Computed values

crystal & symmetry & system & experimental value & theory & result \\
\hline
Mg2ZnAs2 & P3m1 & - & - & r2SCAN meta-GGA & m$_e$* 0.23 mₑ \\
tetragonal Cs$_2$Cd$_6$As$_5$ & I4/mmm, No. 139 & - & - & r2SCAN meta-GGA & net spin moment 0.0 μ_B/atom \\
orthorhombic La$_3$H$_8$ & Immm, No. 71 & - & La3H8 (phase not stated): formation enthalpy = -160 kcal/mol, or -0.631 eV/atom (298 K) & r2SCAN+rVV10 & heat of formation -0.7 eV per atom \\
tetragonal SrNi$_2$Si$_2$ & I4/mmm, No. 139 & wavelength: 800, thickness: 10 & - & DFT (PBE) & metric chroma (C*) 5; flat-surface solar absorptance 43 %; visible light transmittance of a film 10 nm thick 43 %; width of the spectral range with hyperbolic behavior 0.00 eV; polarization-dependent reflectance difference (800 nm) 3 points \\
orthorhombic Li$_2$Tl$_2$SiS$_4$ & C222, No. 21 & - & - & HSE06 hybrid DFT & calculated band gap E$_g$ 2.8 eV \\
I-copper tungsten selenide & - & - & - & r2SCAN+D4 & net spin moment 0.0 μ_B/atom \\
monoclinic Ag$_2$Te$_3$ & C2, No. 5 & gap: HSE06, wavelength: 2000, thickness: 500 & - & r2SCAN+rVV10 with independent particles and HSE06's gap, at 2000 nm & n at 2000 nm (for ħω < direct E$_g$) 4.39; birefringence Δn at 2000 nm for a photon energy below the direct gap 1.957 \\
Ta3O7F & Cmm2 & - & - & r2SCAN+rVV10 & heat of formation -3.2 eV per atom \\
KBrO3 & R3m & - & - & DD-r2SCANH with spin-orbit coupling & calculated band gap E$_g$ 6.8 eV \\
cotunnite hafnia & Pnma, No. 62 & - & - & r2SCAN meta-GGA & net spin moment 0.0 μ_B/atom \\
rhombohedral Lu$_2$CBr$_2$ & R-3m, No. 166 & - & - & r2SCAN+rVV10 & V/N 22 Å3/atom \\
tetragonal CaNi$_2$Si$_2$ & I4/mmm, No. 139 & - & - & r2SCAN, from the optical spectrum & free-carrier plasma frequency ω$_p$ 5.51 eV \\
BaSrO2 & R-3m & - & - & r2SCAN meta-GGA & net spin moment 0.0 μ_B/atom \\
alpha-bismuth monoiodide & C2/m, No. 12 & - & - & r2SCAN+rVV10 & density 6.93 g cm⁻³; decomposition energy ΔE$_d$ (compound minus competing phases) 13 meV/atom; crystal binding energy relative to isolated atoms 2.33 eV per atom \\
trigonal MgSbAsO$_6$ & P312, No. 149 & - & - & a calculation of effective masses (r2SCAN on HSE06's structure, without spin-orbit coupling) & avg. m$_h$* 4.67 mₑ; electron effective mass for density of states calculations 0.36 mₑ; lightest principal electron mass 0.33 mₑ; largest principal value of the conduction-band effective mass tensor 0.44 mₑ; interband spacing to the next-higher band at the electron band edge 2.85 eV; m*$_{DOS}$,h 12.64 mₑ \\
tetragonal Tl$_2$FeIF$_4$ & P4/mmm, No. 123 & - & - & HSE06 hybrid DFT & calculated minimum direct band gap 1.69 eV \\